DFT results

[DFT (r2SCAN)] gallium scandium indium nitride (Ga2ScInN4) (space group No. 99): calculated direct band gap = 1.434 eV